DFT results

Crystal, Symmetry, Functional, Mean Bader charge (Y) [e], Mean Bader charge (Ga) [e], Mean Bader charge (Al) [e]
Al1 Ga9 Y2, P4/mmm, r²SCAN, 1.51, -0.43, 0.85